DFT results

Calculations on the reaction Hf-O + NH3 → Hf-NH2 + H-O of one molecule with one Hf-O bond in glassy Hf2Si2O5N2 (state: pre-reaction complex, site: one bond selected for low TS energy, length: 2.02 Å, attacked Hf neighbours: 6 O, leaving O neighbours: 2 Hf, bond angle at leaving O: 104°) with r2SCAN+rVV10 (remark: a learned potential made the glass; other bonds change too) yield a Hf(attacked)–O(leaving) distance of 2.09 Å, a Hf(attacked)–N(molecule) distance of 3.23 Å, a r(N_mol···H_transferred) of 1.05 Å and an O(leaving)–H(transferred) distance of 1.57 Å.